Computed values

Crystal	Space group	Functional	Result	measured
SrCd2As2	P63/mmc	r2SCAN+rVV10	volumetric mass density 5.97 g/cc; ΔE vs. competing phases 43 meV/atom; energy of cohesion 2.88 eV/atom	-
CuAu5Tl3As4P2	P21/m	r2SCAN	volumetric mass density 9.72 g/cc; ΔE vs. competing phases 62 meV/atom; energy of cohesion 3.11 eV/atom; N(E_F) 0.33 per eV per atom	-
beta-Y2Si2O7	C2/m	r2SCAN	volumetric mass density 4.00 g/cc; ΔE vs. competing phases -23 meV/atom; energy of cohesion 6.89 eV/atom	density 4.05 g/cm³ (keiviite, monoclinic, thortveitite group)
Ta2Ga2C	P63/mmc	r2SCAN+rVV10	volumetric mass density 11.18 g/cc; ΔE vs. competing phases 16 meV/atom; energy of cohesion 6.56 eV/atom; N(E_F) 0.29 per eV per atom	-
Cu2MnGeSe4	Pmn21	r2SCAN	volumetric mass density 5.30 g/cc; ΔE vs. competing phases 12 meV/atom; energy of cohesion 3.58 eV/atom	density 5.26 g/cm³ (orthorhombic, calculated from lattice parameters)
BaPtBi	P-6m2	r2SCAN	volumetric mass density 9.55 g/cc; ΔE vs. competing phases -10 meV/atom; energy of cohesion 4.22 eV/atom; N(E_F) 0.67 per eV per atom	-
ScZr2V3N3	P4/nmm	r2SCAN	volumetric mass density 6.15 g/cc; ΔE vs. competing phases 2 meV/atom; energy of cohesion 6.25 eV/atom; N(E_F) 0.38 per eV per atom	-
Sr4AcAsSe4	P4/nmm	r2SCAN+rVV10	volumetric mass density 5.18 g/cc; ΔE vs. competing phases 9 meV/atom; energy of cohesion 4.81 eV/atom	-
GdCuCd7Zn7Te8Se8	Cm	r2SCAN+rVV10	volumetric mass density 5.80 g/cc; ΔE vs. competing phases 97 meV/atom; energy of cohesion 2.88 eV/atom	-
disodium telluride (Na2Te)	Fm-3m	r2SCAN+rVV10	volumetric mass density 3.04 g/cc; energy of cohesion 2.69 eV/atom	density 2.9 g/cm³, cohesive energy 2.52 eV per atom (heats of formation)
PtSnF6	R-3	r2SCAN	volumetric mass density 6.19 g/cc; energy of cohesion 3.79 eV/atom	-
elemental tin (Sn)	Cmcm	r2SCAN+rVV10	volumetric mass density 5.25 g/cc; ΔE vs. competing phases 95 meV/atom; energy of cohesion 3.37 eV/atom	Sn (white tin, I41/amd): cohesive energy 3.13 eV per atom (heat of sublimation); Sn (white, tetragonal, I41/amd): density 7.31 g/cm³ (298 K)
CaTbFe2Si4	Pm	PBEsol	volumetric mass density 5.45 g/cc; N(E_F) 0.48 per eV per atom	-
calcium magnesium dioxide (CaMgO2)	Pmmn	r2SCAN	volumetric mass density 3.46 g/cc; ΔE vs. competing phases 95 meV/atom; energy of cohesion 5.37 eV/atom	-
Y4Th3Te12	Cm	r2SCAN+D4	volumetric mass density 6.03 g/cc	-
VCo2Cu	Fm-3m	r2SCAN	volumetric mass density 8.46 g/cc; energy of cohesion 4.52 eV/atom; N(E_F) 0.566 per eV per atom	-
LiScTe2	Fd-3m	r2SCAN	volumetric mass density 4.88 g/cc; ΔE vs. competing phases 17 meV/atom; energy of cohesion 3.91 eV/atom	-
ordered ZnPtW1.5Mo0.5S8	Cmm2	r2SCAN+rVV10	volumetric mass density 4.56 g/cc; ΔE vs. competing phases 259 meV/atom; energy of cohesion 4.48 eV/atom	-
Y2Zr6N9	P-31m	r2SCAN	volumetric mass density 6.25 g/cc; ΔE vs. competing phases 48 meV/atom; energy of cohesion 6.91 eV/atom; N(E_F) 0.23 per eV per atom	-
cubic SrVO3	-	r2SCAN	volumetric mass density 5.47 g/cc; ΔE vs. competing phases -15 meV/atom; energy of cohesion 6.04 eV/atom; N(E_F) 0.27 per eV per atom	-
AlTiTe3Cl	P-3m1	r2SCAN+D4	volumetric mass density 4.57 g/cc; ΔE vs. competing phases 38 meV/atom; N(E_F) 0.15 per eV per atom	-
Cu3PSe2S2	Pmn21	r2SCAN	volumetric mass density 4.92 g/cc; ΔE vs. competing phases -3 meV/atom; energy of cohesion 3.55 eV/atom	-
Cs2MgHfS4	Fddd	r2SCAN+rVV10	volumetric mass density 3.76 g/cc; energy of cohesion 4.45 eV/atom	-
ordered PdTe1.5S0.5	P21	r2SCAN+rVV10	volumetric mass density 6.95 g/cc; ΔE vs. competing phases 72 meV/atom; energy of cohesion 3.52 eV/atom	-
Ca3Nb2S7	Cmc21	r2SCAN+rVV10	volumetric mass density 3.37 g/cc; ΔE vs. competing phases 154 meV/atom; energy of cohesion 5.18 eV/atom	-
CsScW2O8	P-3m1	r2SCAN	volumetric mass density 4.65 g/cc; ΔE vs. competing phases 5 meV/atom; energy of cohesion 6.32 eV/atom	-
Ti2ZnN	P63/mmc	r2SCAN	volumetric mass density 5.59 g/cc; energy of cohesion 5.05 eV/atom; N(E_F) 0.472 per eV per atom	-
AlSi4C4N	Pmc21	r2SCAN	volumetric mass density 3.23 g/cc; ΔE vs. competing phases 17 meV/atom; energy of cohesion 6.30 eV/atom	-
Li3Ti3V5Co8Si8	Pmm2	r2SCAN	volumetric mass density 5.55 g/cc; ΔE vs. competing phases 24 meV/atom; energy of cohesion 4.90 eV/atom	-
caesium tetrathiomolybdate (Cs2MoS4)	Pnma	r2SCAN+rVV10	volumetric mass density 3.55 g/cc; energy of cohesion 4.03 eV/atom	-
Eu2BeSi3	P63/mmc	r2SCAN	volumetric mass density 5.43 g/cc; ΔE vs. competing phases 69 meV/atom; energy of cohesion 4.21 eV/atom; N(E_F) 0.63 per eV per atom	-
Mg4Hg2O3	P-3m1	r2SCAN	volumetric mass density 7.72 g/cc; energy of cohesion 3.71 eV/atom; N(E_F) 0.132 per eV per atom	-